Relaxed structures from a DFT study of interstitial Be at the Ga core of the 30° Shockley partial in GaAs (F-43m)

They can include metastable forms and reference structures, such as a clean host or a free molecule. Learned potentials proposed many of the starting structures, and made any amorphous part.

The defect in the dipole's cell (As288BeGa288, charge +1, net moment 1 μB), relaxed in r2SCAN:
577
Lattice="21.4436 -19.6645 0.9696 20.3312 19.6645 -0.8532 0 0 16.0337" pbc="T T T"
As 12.494 9.403 -0.355
Ga 28.722 10.227 -0.286
As 17.196 6.13 -0.183
As 24.15 6.125 -0.154
Ga 19.516 6.94 -0.152
Ga 26.454 6.941 -0.208
As 19.489 9.393 -0.163
As 26.426 9.391 -0.209
Ga 14.83 10.206 -0.23
Ga 21.805 10.207 -0.158
As 14.86 12.669 -0.202
Ga 24.116 13.478 -0.15
Ga 17.261 3.68 -0.119
As 21.807 12.661 -0.122
Ga 17.193 13.482 -0.13
As 24.138 15.932 -0.076
Ga 22.027 0.401 0.042
As 17.256 15.939 -0.045
Ga 19.588 16.777 -0.019
As 12.97 -0.457 0.142
Ga 15.215 0.412 0.053
Ga 26.856 -2.855 0.219
Ga 12.989 -2.918 0.288
As 31.655 -3.492 0.36
Ga 10.731 -6.304 0.47
Ga 31.63 -6.085 0.547
As 10.758 -3.895 0.477
As 8.393 -7.005 0.597
Ga 6.101 -2.9 0.72
Ga 34.1 -2.889 0.855
Be 32.003 -1.14 0.851
As 6.138 -0.427 0.859
Ga 3.9 0.442 0.967
As 41.213 -0.423 1.102
As 34.118 -0.39 1.231
Ga 38.926 0.419 1.161
As 4.218 2.884 1.204
Ga 6.581 3.684 1.268
As 6.635 6.141 1.37
Ga 34.498 3.763 1.505
As 34.529 6.199 1.534
Ga 8.981 6.923 1.56
Ga 11.333 10.229 1.632
As 11.427 2.807 1.684
As 32.191 3.027 1.671
As 13.689 6.127 1.724
Ga 29.907 7.001 1.671
As 29.892 9.439 1.694
As 9.582 -0.622 1.764
Ga 13.743 3.671 1.798
Ga 27.67 3.688 1.843
As 27.622 6.14 1.789
Ga 16.017 6.941 1.807
As 16.002 9.398 1.787
As 22.961 9.39 1.842
Ga 18.327 10.21 1.839
Ga 25.27 10.203 1.804
As 25.264 12.654 1.835
As 30.075 -0.43 1.874
As 18.433 2.856 1.909
As 25.379 2.86 1.906
Ga 20.744 3.672 1.918
As 20.679 6.123 1.861
Ga 22.99 6.938 1.851
As 18.343 12.667 1.876
Ga 20.663 13.486 1.893
As 23.223 -0.42 2.046
Ga 25.518 0.41 2
As 20.712 15.942 1.977
Ga 23.028 16.774 1.958
As 16.279 -0.416 2.113
Ga 11.766 0.394 2.076
Ga 18.576 0.408 2.068
As 18.728 -16.785 2.209
Ga 21.043 -15.956 2.176
As 21.046 -3.685 2.19
Ga 16.411 -2.868 2.217
Ga 23.357 -2.87 2.191
As 21.105 -13.502 2.252
Ga 16.504 -12.663 2.311
Ga 23.427 -12.686 2.262
As 16.504 -10.215 2.335
As 23.449 -10.229 2.29
Ga 18.814 -9.403 2.291
Ga 25.774 -9.421 2.334
As 18.792 -6.952 2.274
As 25.766 -6.962 2.307
Ga 21.104 -6.138 2.257
As 14.118 -3.704 2.307
As 28.038 -3.695 2.274
Ga 14.158 -6.157 2.352
Ga 28.093 -6.158 2.379
Ga 9.557 -3.01 2.408
Ga 30.359 -2.897 2.374
As 30.45 -10.264 2.487
Ga 11.877 -9.437 2.467
As 11.863 -6.996 2.496
As 32.81 -6.96 2.566
Ga 7.234 -6.199 2.615
Ga 32.152 0.77 2.566
As 7.251 -3.756 2.67
Ga 7.492 0.413 2.746
Ga 35.149 -6.182 2.772
As 35.214 -3.718 2.874
Ga 37.563 -2.892 2.941
As 2.829 -0.425 2.975
Ga 0.546 0.421 3.035
As 37.744 -0.431 3.132
Ga 35.466 0.405 3.294
As 7.795 2.825 3.26
As 35.61 2.88 3.47
Ga 10.169 3.582 3.611
As 10.164 6.067 3.597
Ga 33.383 6.998 3.563
Ga 31.085 3.872 3.698
As 31.052 6.279 3.683
Ga 12.495 6.918 3.708
As 12.5 9.39 3.662
Ga 28.736 10.227 3.718
As 14.927 2.852 3.846
As 28.851 2.868 3.829
As 17.19 6.123 3.827
Ga 26.462 6.952 3.799
As 19.491 9.392 3.845
As 26.432 9.401 3.797
Ga 14.831 10.207 3.783
As 14.857 12.671 3.819
As 21.917 2.854 3.931
Ga 17.253 3.669 3.894
Ga 24.216 3.675 3.905
As 24.158 6.127 3.852
Ga 19.511 6.937 3.858
Ga 21.808 10.21 3.85
As 21.818 12.667 3.885
Ga 17.187 13.485 3.885
Ga 24.131 13.488 3.857
As 24.182 15.946 3.93
As 26.662 -0.423 4.031
Ga 22.061 0.404 4.039
Ga 28.952 0.396 4.007
As 17.242 15.943 3.978
Ga 19.569 16.775 3.995
As 19.769 -0.418 4.062
Ga 15.058 0.408 4.087
As 22.183 -16.783 4.173
Ga 17.586 -15.956 4.233
Ga 24.513 -15.954 4.185
As 17.58 -3.689 4.217
As 24.537 -3.692 4.217
Ga 19.881 -2.869 4.184
As 12.733 -0.436 4.198
As 17.639 -13.499 4.3
As 24.583 -13.499 4.269
Ga 19.952 -12.68 4.265
Ga 26.916 -12.69 4.334
As 19.967 -10.225 4.293
Ga 22.284 -9.41 4.291
As 15.33 -6.961 4.341
As 22.268 -6.955 4.271
Ga 17.634 -6.14 4.28
Ga 24.588 -6.147 4.297
Ga 12.941 -2.885 4.3
Ga 26.854 -2.87 4.256
As 13.052 -10.234 4.438
As 26.949 -10.229 4.353
Ga 15.353 -9.408 4.352
As 29.297 -6.946 4.414
As 31.665 -3.619 4.424
Ga 29.284 -9.421 4.465
Ga 10.672 -6.14 4.487
Ga 31.633 -6.107 4.525
As 10.638 -3.661 4.5
As 8.384 -6.991 4.604
Ga 6.17 -2.902 4.722
As 6.413 -0.438 4.817
Ga 34.038 -2.861 4.866
Ga 4.087 0.416 4.938
Ga 32.246 0.667 5.025
As 41.138 -0.423 5.121
Ga 38.848 0.418 5.192
As 4.247 2.872 5.202
As 34.365 -0.443 5.305
Ga 6.596 3.674 5.262
As 6.646 6.135 5.367
Ga 34.515 3.773 5.502
As 34.536 6.208 5.55
Ga 8.987 6.922 5.561
Ga 11.331 10.239 5.636
As 11.386 2.783 5.715
As 32.224 3.014 5.662
As 13.68 6.106 5.741
Ga 29.898 7.016 5.713
As 29.889 9.45 5.715
Ga 13.724 3.644 5.819
Ga 27.668 3.684 5.825
As 27.618 6.139 5.794
Ga 16.011 6.929 5.817
As 16.001 9.388 5.796
As 22.96 9.387 5.849
Ga 18.327 10.205 5.847
Ga 25.268 10.2 5.812
As 25.258 12.648 5.849
As 18.439 2.856 5.915
As 25.377 2.855 5.911
Ga 20.748 3.671 5.924
As 20.681 6.123 5.867
Ga 22.992 6.936 5.856
As 18.347 12.662 5.882
Ga 20.666 13.486 5.897
As 30.233 -0.378 5.978
Ga 18.594 0.407 6.039
Ga 25.497 0.403 6.029
As 20.72 15.943 5.975
Ga 23.035 16.782 5.951
As 16.303 -0.422 6.06
As 23.205 -0.423 6.064
As 18.714 -16.786 6.222
Ga 21.033 -15.954 6.187
As 21.043 -3.686 6.203
Ga 16.412 -2.873 6.209
Ga 23.353 -2.873 6.201
As 21.101 -13.5 6.262
Ga 16.509 -12.659 6.321
Ga 23.422 -12.678 6.272
As 16.506 -10.212 6.349
As 23.45 -10.222 6.299
Ga 18.815 -9.401 6.303
Ga 25.777 -9.412 6.345
As 18.79 -6.95 6.288
As 25.775 -6.952 6.316
Ga 14.163 -6.16 6.346
Ga 21.101 -6.139 6.27
As 14.12 -3.708 6.285
As 28.073 -3.668 6.291
Ga 30.401 -2.819 6.342
Ga 11.626 0.382 6.272
Ga 11.877 -9.44 6.442
As 11.866 -7 6.437
Ga 28.103 -6.133 6.389
As 30.451 -10.266 6.495
As 32.796 -6.949 6.566
Ga 7.228 -6.212 6.634
Ga 9.524 -3.008 6.625
As 7.226 -3.773 6.715
Ga 35.134 -6.159 6.784
As 35.18 -3.697 6.884
As 2.863 -0.416 6.912
Ga 7.349 0.434 6.947
Ga 37.532 -2.88 6.959
Ga 0.573 0.423 6.987
As 37.708 -0.42 7.201
As 9.515 -0.615 7.255
As 7.758 2.852 7.289
Ga 35.425 0.451 7.354
As 35.604 2.906 7.488
Ga 10.148 3.6 7.633
As 10.155 6.079 7.609
Ga 33.371 7.006 7.574
Ga 31.072 3.756 7.696
As 31.066 6.2 7.683
Ga 12.49 6.926 7.714
As 12.496 9.399 7.666
Ga 28.721 10.229 7.731
As 28.809 2.89 7.838
As 17.197 6.129 7.835
Ga 26.454 6.94 7.807
As 26.426 9.39 7.805
Ga 14.831 10.208 7.787
As 14.859 12.67 7.817
Ga 28.978 0.448 7.93
As 14.95 2.849 7.855
As 21.913 2.851 7.94
Ga 17.262 3.679 7.898
Ga 24.216 3.671 7.913
As 24.151 6.122 7.86
Ga 19.516 6.94 7.865
As 19.49 9.393 7.854
Ga 21.806 10.207 7.859
As 21.807 12.661 7.895
Ga 17.19 13.484 7.887
Ga 24.116 13.479 7.866
As 24.139 15.933 7.941
As 26.69 -0.413 8.027
As 17.254 15.941 7.971
Ga 19.585 16.778 7.997
As 19.729 -0.416 8.076
Ga 15.216 0.411 8.071
Ga 22.03 0.4 8.052
As 22.19 -16.783 8.172
Ga 17.583 -15.953 8.249
Ga 24.521 -15.956 8.182
As 17.563 -3.685 8.227
As 24.539 -3.687 8.224
Ga 19.867 -2.867 8.192
As 12.97 -0.458 8.159
As 17.64 -13.497 8.311
As 24.587 -13.501 8.269
Ga 19.952 -12.679 8.276
Ga 26.922 -12.699 8.335
As 19.97 -10.224 8.302
Ga 22.286 -9.409 8.301
As 22.272 -6.955 8.279
Ga 17.621 -6.137 8.29
Ga 24.591 -6.142 8.303
Ga 12.989 -2.918 8.305
Ga 26.856 -2.861 8.254
As 13.029 -10.212 8.449
As 26.951 -10.234 8.359
Ga 15.34 -9.406 8.362
As 15.314 -6.956 8.352
As 29.294 -6.943 8.422
As 31.648 -3.597 8.42
Ga 29.283 -9.419 8.471
Ga 10.731 -6.304 8.488
Ga 31.622 -6.082 8.526
As 10.758 -3.895 8.494
As 8.392 -7.004 8.613
Ga 6.101 -2.9 8.737
Ga 34.003 -2.81 8.879
As 6.137 -0.427 8.875
Ga 3.898 0.443 8.981
As 41.223 -0.424 9.115
Ga 38.938 0.415 9.177
As 4.218 2.884 9.221
As 34.158 -0.366 9.295
Ga 6.581 3.685 9.285
As 6.636 6.142 9.387
Ga 34.489 3.757 9.527
As 34.528 6.196 9.555
Ga 8.982 6.925 9.576
Ga 11.328 10.246 9.642
As 11.428 2.807 9.701
As 32.189 3.006 9.694
As 13.69 6.128 9.744
Ga 29.902 7.009 9.694
As 29.89 9.445 9.713
As 9.581 -0.622 9.781
Ga 13.744 3.672 9.817
As 27.618 6.144 9.803
Ga 16.018 6.941 9.824
As 16.003 9.397 9.804
Ga 25.27 10.204 9.818
As 18.434 2.855 9.926
As 25.377 2.858 9.921
Ga 20.745 3.67 9.933
Ga 27.668 3.691 9.86
As 20.68 6.122 9.877
Ga 22.991 6.937 9.866
As 22.962 9.389 9.858
Ga 18.328 10.21 9.856
As 18.342 12.666 9.892
As 25.264 12.655 9.851
Ga 20.662 13.486 9.91
As 30.04 -0.404 9.969
Ga 25.508 0.406 10.018
As 20.712 15.942 9.992
Ga 23.028 16.775 9.974
As 16.281 -0.417 10.13
As 23.213 -0.421 10.059
Ga 11.766 0.394 10.093
Ga 18.579 0.407 10.082
As 18.731 -16.787 10.226
Ga 21.044 -15.956 10.193
As 21.042 -3.686 10.205
Ga 16.411 -2.868 10.233
Ga 23.351 -2.871 10.205
As 21.107 -13.502 10.269
Ga 16.5 -12.664 10.33
Ga 23.428 -12.685 10.279
As 23.45 -10.229 10.307
Ga 18.813 -9.404 10.308
As 18.79 -6.952 10.291
As 25.767 -6.96 10.324
Ga 21.101 -6.139 10.274
As 14.119 -3.703 10.324
As 28.049 -3.682 10.298
Ga 30.364 -2.819 10.331
As 16.504 -10.216 10.352
Ga 25.774 -9.417 10.351
Ga 14.158 -6.156 10.37
Ga 28.09 -6.139 10.396
Ga 9.557 -3.009 10.425
Ga 32.165 0.665 10.376
As 30.449 -10.263 10.504
Ga 11.876 -9.435 10.486
As 11.863 -6.994 10.514
As 32.793 -6.94 10.566
Ga 7.234 -6.199 10.633
As 7.251 -3.755 10.687
Ga 35.135 -6.158 10.777
Ga 7.491 0.414 10.763
As 35.194 -3.698 10.857
Ga 37.55 -2.89 10.952
As 2.831 -0.425 10.992
Ga 0.549 0.422 11.052
As 37.788 -0.437 11.16
Ga 35.509 0.371 11.252
As 7.795 2.826 11.277
As 35.616 2.858 11.478
Ga 10.17 3.584 11.627
As 10.164 6.069 11.614
Ga 33.379 6.995 11.578
Ga 31.078 3.858 11.705
As 31.049 6.27 11.697
Ga 12.492 6.929 11.722
As 12.493 9.406 11.676
Ga 28.735 10.229 11.738
As 28.835 2.875 11.846
As 17.191 6.123 11.844
Ga 26.459 6.957 11.812
As 26.431 9.405 11.813
Ga 14.828 10.212 11.795
As 14.85 12.675 11.823
As 14.928 2.852 11.863
As 21.915 2.854 11.947
Ga 17.254 3.669 11.911
Ga 24.213 3.675 11.919
As 24.157 6.127 11.868
Ga 19.512 6.937 11.874
As 19.491 9.392 11.861
Ga 21.808 10.209 11.867
As 21.818 12.666 11.901
Ga 17.183 13.483 11.899
Ga 24.131 13.487 11.874
As 24.182 15.946 11.947
Ga 28.899 0.4 11.981
As 17.242 15.94 11.985
Ga 19.569 16.774 12.009
As 19.766 -0.419 12.079
As 26.622 -0.419 12.061
Ga 15.059 0.408 12.104
Ga 22.057 0.404 12.054
As 22.183 -16.782 12.19
Ga 17.579 -15.959 12.247
Ga 24.513 -15.953 12.202
As 17.579 -3.69 12.235
As 24.525 -3.693 12.233
Ga 19.879 -2.87 12.201
As 12.734 -0.436 12.215
As 17.64 -13.502 12.315
As 24.584 -13.498 12.286
Ga 19.951 -12.682 12.281
As 19.966 -10.226 12.309
Ga 22.282 -9.411 12.307
As 22.265 -6.957 12.288
Ga 17.633 -6.141 12.297
Ga 24.584 -6.147 12.311
Ga 12.942 -2.884 12.317
Ga 26.837 -2.863 12.258
Ga 26.916 -12.688 12.351
As 26.95 -10.226 12.37
Ga 15.351 -9.409 12.368
As 15.329 -6.962 12.358
As 29.297 -6.938 12.426
As 31.657 -3.586 12.406
As 13.051 -10.236 12.456
Ga 29.284 -9.413 12.48
Ga 10.672 -6.139 12.505
Ga 31.625 -6.073 12.528
As 10.638 -3.66 12.518
As 8.384 -6.989 12.622
Ga 6.17 -2.901 12.739
As 6.413 -0.438 12.835
Ga 34.03 -2.848 12.855
Ga 32.249 0.663 12.856
Ga 4.087 0.417 12.956
As 41.15 -0.426 13.145
Ga 38.866 0.418 13.213
As 4.248 2.873 13.22
As 34.36 -0.437 13.268
Ga 6.597 3.675 13.279
As 6.647 6.137 13.384
Ga 34.51 3.759 13.5
As 32.228 2.98 13.649
As 34.537 6.197 13.561
Ga 8.987 6.926 13.578
As 11.385 2.784 13.732
Ga 29.902 7.011 13.726
As 29.89 9.446 13.732
Ga 11.324 10.259 13.653
Ga 13.724 3.647 13.833
Ga 27.658 3.703 13.825
As 13.678 6.11 13.754
As 27.613 6.152 13.81
Ga 16.01 6.931 13.832
As 15.999 9.391 13.809
Ga 25.268 10.199 13.83
As 30.241 -0.334 13.946
As 18.439 2.856 13.932
As 25.371 2.86 13.929
Ga 20.748 3.671 13.941
As 20.682 6.123 13.885
Ga 22.992 6.936 13.872
As 22.96 9.388 13.867
Ga 18.326 10.204 13.863
As 25.258 12.648 13.866
As 18.345 12.662 13.896
Ga 20.665 13.485 13.914
Ga 25.474 0.408 14.047
As 20.719 15.942 13.991
Ga 23.035 16.781 13.968
As 16.304 -0.422 14.078
As 23.19 -0.423 14.087
Ga 18.595 0.407 14.057
As 18.715 -16.786 14.237
Ga 21.033 -15.954 14.205
As 21.041 -3.688 14.221
Ga 16.413 -2.873 14.227
Ga 23.349 -2.872 14.218
As 21.101 -13.5 14.278
Ga 16.507 -12.662 14.334
Ga 23.422 -12.677 14.289
As 23.45 -10.222 14.315
Ga 18.814 -9.403 14.319
As 18.789 -6.952 14.305
As 25.774 -6.95 14.331
Ga 21.1 -6.14 14.286
As 14.121 -3.709 14.302
As 28.064 -3.664 14.293
Ga 30.37 -2.76 14.288
Ga 11.626 0.383 14.289
As 16.505 -10.215 14.365
Ga 25.777 -9.41 14.361
Ga 14.163 -6.16 14.363
Ga 28.102 -6.129 14.4
As 30.451 -10.261 14.51
Ga 11.877 -9.44 14.458
As 11.866 -7 14.454
As 32.783 -6.921 14.583
Ga 9.524 -3.008 14.643
Ga 7.228 -6.211 14.652
As 7.226 -3.772 14.733
Ga 35.133 -6.17 14.795
As 35.2 -3.705 14.858
As 2.865 -0.417 14.932
Ga 37.549 -2.881 14.969
Ga 0.575 0.421 15.01
Ga 7.349 0.434 14.964
As 37.706 -0.421 15.217
As 9.516 -0.615 15.272
Ga 35.415 0.444 15.29
As 7.758 2.853 15.306
As 35.596 2.897 15.499
Ga 10.148 3.601 15.649
As 10.155 6.08 15.625
Ga 33.373 7.001 15.581
Ga 31.076 3.735 15.674
As 31.072 6.185 15.695
Ga 12.489 6.928 15.728
As 28.801 2.913 15.841
Ga 28.964 0.48 15.868
As 14.949 2.85 15.87
Ga 24.214 3.674 15.929
As 26.69 -0.407 16.039
As 21.913 2.852 15.96
As 19.727 -0.416 16.098
As 22.19 -16.784 16.19
Ga 24.52 -15.957 16.2
As 17.563 -3.685 16.245
As 24.541 -3.686 16.241
Ga 19.867 -2.867 16.211
Ga 17.58 -15.958 16.262
As 17.638 -13.501 16.326
As 24.586 -13.502 16.286
Ga 19.951 -12.682 16.292
As 19.97 -10.226 16.318
Ga 22.286 -9.41 16.317
As 22.273 -6.954 16.296
Ga 17.621 -6.138 16.307
Ga 24.593 -6.142 16.319
Ga 26.92 -12.7 16.352
As 26.95 -10.235 16.376
Ga 15.34 -9.408 16.377
As 15.314 -6.958 16.369
As 29.295 -6.94 16.434
As 13.029 -10.216 16.464
Ga 29.283 -9.419 16.487
